{"compound": "reaction Rh(EtCp)(CO)2* + O* → Rh(EtCp)(CO)* + CO2* on Rh(111) precovered with 7.6 O per nm²", "system": "1.57 nm² cell", "method": "optB88-vdW//rev-vdW-DF2", "remark": "the same calculation in rev-vdW-DF2 missed its lab check on clean surfaces' barriers; the layer rearranges into a higher form than its reference, and a lower one may exist; the layer has a lower arrangement that the search missed; the search may have missed a lower arrangement of the layer", "ΔE‡ from the separately adsorbed reactants [eV]": 0.95}
{"compound": "hfac* + HCOOH* → Hhfac* + HCOO* on Ir(100)", "system": "Hhfac: hexafluoroacetylacetone (enol), hfac: hexafluoroacetylacetonate", "method": "r2SCAN+rVV10//rev-vdW-DF2", "remark": "the same calculation in rev-vdW-DF2 missed its lab check", "ΔE‡ from the separately adsorbed reactants [eV]": 0.14}